With r²SCAN, we obtain for a (10-11) slab of strontia (P63/mmc) (6.0-Å-thick slab) an electron affinity of 2.6 eV. Measurements on SrO (Fm-3m) find an electron affinity of 1 eV.

With GGA-PBEsol, we obtain for a (110) slab of Zr3GaN (Cmcm) (6.4-Å-thick slab) a work function of 3.4 eV.

With r²SCAN, we obtain for Lu_Sc in orthorhombic perovskite yttrium scandate (1-in-8 replacement) a lattice constant a of 5.732 Å, a lattice constant b of 7.957 Å, a lattice constant c of 5.439 Å, a mean distance from the doped site to its 6 nearest neighbours of 2.176 Å and a change in volume per atom of 1.257 %.

With mBEEF, we obtain for SnMoPtSe6 (Cm) a calculated band gap of 0.0 eV.